First-principles data

Formula & System & Method & Remark & Most stable defect charge state with the Fermi energy at the valence-band maximum of In0.5Ga0.5As [e] & Thermodynamically stable charge state at EF = E_CBM in In0.5Ga0.5As [e] \\
\hline
O vacancy–H complex in the interface region of Al2O3 on the As-terminated (001) surface of In0.5Ga0.5As & depth 2.8 Å into a-Al2O3 above interface 1, the upper In0.5Ga0.5As(001) face with As termination & TASK & one site in one model; shallow levels aren't counted; includes a wider rearrangement of the stack & 1 & -1 \\